DFT results

Task: estimate the RPBE on r2SCAN+rVV10 geometries result for single Rh atom on freestanding 1T-ZrS2 monolayer with two S vacancies at nearest sites on opposite faces (remark: not checked against measurements; the empty opening is metastable; assumes that the spin changes freely; leaving the opening costs more).
Answer: barrier to pass through the sheet from its deepest site 1.07 eV